Formula, Case, Method, Remark, Result
gaseous GeHEt2, name: diethylhydridogermanium, ωB97M-V without VV10//ωB97X-D3(BJ), -, permanent dipole moment 0.86 D
gaseous Hf(OSi(NH2)3)CpCl2, -, ωB97X-D3(BJ), -, total dipole moment 4.23 D
gaseous LaCl2(SH), -, PBE0-D3(BJ), -, "dipole moment μ 0.85 D; E_HOMO -7.65 eV; calculated HOMO/LUMO gap, ΔEH-L 5.18 eV; E_ZPE 26.3 kJ mol⁻¹; standard-state entropy at 298 K 383 J/(mol K); calculated harmonic wavenumber of the strongest IR absorption band 323 cm⁻¹"
gaseous InBr, name: indium monobromide, ωB97M-V without VV10//ωB97X-D3(BJ), -, permanent dipole moment 3.42 D
gaseous CoCl(NH2), name: amidochlorocobalt, ωB97M-V without VV10//ωB97X-D3(BJ), -, permanent dipole moment 3.30 D
gaseous SeMeCl, name: chloro(methyl)selenium, ωB97M-V without VV10//ωB97X-D3(BJ), -, permanent dipole moment 2.25 D
gaseous La(allyl)3, -, PBE0-D3(BJ), -, "dipole moment μ 1.67 D; E_HOMO -5.59 eV; calculated HOMO/LUMO gap, ΔEH-L 4.50 eV; E_ZPE 539.9 kJ mol⁻¹; standard-state entropy at 298 K 481 J/(mol K); calculated harmonic wavenumber of the strongest IR absorption band 823 cm⁻¹"
gaseous ZrI, name: zirconium monoiodide, ωB97M-V without VV10//ωB97X-D3(BJ), a ground state's spin is unsure, permanent dipole moment 4.43 D